DFT results

We ran r2SCAN meta-GGA on Mn3Pd5 (Cmmm, #65) and found that its Mn a-axis RMS displacement at 298 K is 0.078 angstrom, its b-axis RMS displacement of Mn at 298 K is 0.082 angstrom, its rms displacement of Mn along c at 298 K is 0.079 angstrom, its Pd a-axis RMS displacement at 298 K is 0.078 angstrom, its b-axis RMS displacement of Pd at 298 K is 0.073 angstrom and its rms displacement of Pd along c at 298 K is 0.074 angstrom.
We ran r2SCAN meta-GGA on La2O (P4/mmm, #123) and found that its rms displacement of La along c at 298 K is 0.100 angstrom, its 298 K rms displacement ⟨u_⊥c²⟩^(1/2) of lanthanum atoms is 0.107 angstrom, its rms displacement of O along c at 298 K is 0.104 angstrom and its 298 K rms displacement ⟨u_⊥c²⟩^(1/2) of oxygen atoms is 0.105 angstrom.
We ran r²SCAN+U on La2CrSbO7 (Imma, #74) and found that its La a-axis RMS displacement at 298 K is 0.068 angstrom, its b-axis RMS displacement of La at 298 K is 0.086 angstrom, its rms displacement of La along c at 298 K is 0.081 angstrom, its Cr a-axis RMS displacement at 298 K is 0.060 angstrom, its b-axis RMS displacement of Cr at 298 K is 0.059 angstrom and its rms displacement of Cr along c at 298 K is 0.058 angstrom.
We ran r2SCAN meta-GGA on K4P2S6·4H2O (P21/c, #14) and found that its K a-axis RMS displacement at 298 K is 0.173 angstrom, its b-axis RMS displacement of K at 298 K is 0.164 angstrom, its rms displacement of K along c at 298 K is 0.176 angstrom, its H a-axis RMS displacement at 298 K is 0.198 angstrom, its b-axis RMS displacement of H at 298 K is 0.233 angstrom and its rms displacement of H along c at 298 K is 0.200 angstrom.
When MgCd3Te4 (Amm2) is calculated with r²SCAN+rVV10, the Te a-axis RMS displacement at 298 K is 0.133 angstrom, the b-axis RMS displacement of Te at 298 K is 0.138 angstrom and the rms displacement of Te along c at 298 K is 0.135 angstrom.
We ran r2SCAN meta-GGA on Gd2Si2O7 (P41212, #92) and found that its rms displacement of Gd along c at 298 K is 0.067 angstrom, its 298 K rms displacement ⟨u_⊥c²⟩^(1/2) of gadolinium atoms is 0.065 angstrom, its rms displacement of Si along c at 298 K is 0.066 angstrom, its 298 K rms displacement ⟨u_⊥c²⟩^(1/2) of silicon atoms is 0.062 angstrom, its rms displacement of O along c at 298 K is 0.086 angstrom and its 298 K rms displacement ⟨u_⊥c²⟩^(1/2) of oxygen atoms is 0.084 angstrom.
We ran r2SCAN meta-GGA on Ba3Y2Cu2PtO10 (C2/m, #12) and found that its O a-axis RMS displacement at 298 K is 0.084 angstrom, its b-axis RMS displacement of O at 298 K is 0.087 angstrom and its rms displacement of O along c at 298 K is 0.086 angstrom.
We ran r2SCAN meta-GGA on Hf2Ni2InBi (I-42d) and found that its rms displacement of Hf along c at 298 K is 0.066 angstrom, its 298 K rms displacement ⟨u_⊥c²⟩^(1/2) of hafnium atoms is 0.066 angstrom, its rms displacement of Ni along c at 298 K is 0.069 angstrom, its 298 K rms displacement ⟨u_⊥c²⟩^(1/2) of nickel atoms is 0.069 angstrom, its rms displacement of In along c at 298 K is 0.067 angstrom and its 298 K rms displacement ⟨u_⊥c²⟩^(1/2) of indium atoms is 0.070 angstrom.
We ran r²SCAN+rVV10 on Rb3BAs2 (C2/c, #15) and found that its As a-axis RMS displacement at 298 K is 0.147 angstrom, its b-axis RMS displacement of As at 298 K is 0.178 angstrom and its rms displacement of As along c at 298 K is 0.144 angstrom.
When Ag2GaAlSe4 (I-4, #82) is calculated with r²SCAN+rVV10, the rms displacement of Se along c at 298 K is 0.141 angstrom and the 298 K rms displacement ⟨u_⊥c²⟩^(1/2) of selenium atoms is 0.122 angstrom.
When LiNd2HO3 (Immm, #71) is calculated with r2SCAN meta-GGA, the O a-axis RMS displacement at 298 K is 0.085 angstrom, the b-axis RMS displacement of O at 298 K is 0.078 angstrom, the rms displacement of O along c at 298 K is 0.073 angstrom, the H a-axis RMS displacement at 298 K is 0.115 angstrom, the b-axis RMS displacement of H at 298 K is 0.138 angstrom and the rms displacement of H along c at 298 K is 0.170 angstrom.
When TbTaO4 (C2/c) is calculated with r2SCAN meta-GGA, the Tb a-axis RMS displacement at 298 K is 0.062 angstrom, the b-axis RMS displacement of Tb at 298 K is 0.062 angstrom, the rms displacement of Tb along c at 298 K is 0.064 angstrom, the Ta a-axis RMS displacement at 298 K is 0.057 angstrom, the b-axis RMS displacement of Ta at 298 K is 0.062 angstrom and the rms displacement of Ta along c at 298 K is 0.053 angstrom.
We ran r2SCAN meta-GGA on popovite (Cu5O2(AsO4)2) and found that its Cu a-axis RMS displacement at 298 K is 0.097 angstrom, its b-axis RMS displacement of Cu at 298 K is 0.089 angstrom, its rms displacement of Cu along c at 298 K is 0.105 angstrom, its As a-axis RMS displacement at 298 K is 0.072 angstrom, its b-axis RMS displacement of As at 298 K is 0.071 angstrom and its rms displacement of As along c at 298 K is 0.076 angstrom.
When Cu2AlCrO4 (P-3m1, #164) is calculated with r²SCAN+U, the rms displacement of O along c at 298 K is 0.060 angstrom and the 298 K rms displacement ⟨u_⊥c²⟩^(1/2) of oxygen atoms is 0.068 angstrom.
We ran r2SCAN meta-GGA on Ba2YInO5 (Cmc21, #36) and found that its In a-axis RMS displacement at 298 K is 0.072 angstrom, its b-axis RMS displacement of In at 298 K is 0.082 angstrom, its rms displacement of In along c at 298 K is 0.089 angstrom, its O a-axis RMS displacement at 298 K is 0.091 angstrom, its b-axis RMS displacement of O at 298 K is 0.087 angstrom and its rms displacement of O along c at 298 K is 0.100 angstrom.
We ran r2SCAN meta-GGA on Ba3Sc2TeO9 (P63mc) and found that its rms displacement of Ba along c at 298 K is 0.099 angstrom, its 298 K rms displacement ⟨u_⊥c²⟩^(1/2) of barium atoms is 0.086 angstrom, its rms displacement of Sc along c at 298 K is 0.062 angstrom, its 298 K rms displacement ⟨u_⊥c²⟩^(1/2) of scandium atoms is 0.066 angstrom, its rms displacement of Te along c at 298 K is 0.056 angstrom and its 298 K rms displacement ⟨u_⊥c²⟩^(1/2) of tellurium atoms is 0.060 angstrom.